According to optB88-vdW, the (001) facet of Pt$_{3}$Sn$_{4}$ (space group C2/m) (slab thickness = 10.8 Å) has a density of states within about 0.2 eV of the Fermi level of 0.514 states/eV per atom.